First-principles data

Q: What does r2SCAN give for FePd3(001) surface (No. 123)?
A: The surface energy is 1.60 J/m².

Task: estimate the r2SCAN result for Pd7RhS8 (Pm).
Answer: volume 17.3 Å³ per atom